A sheet of SnS2 (tin sulfide) was studied in DFT (PBE), where its ionization potential equals 6.74 eV.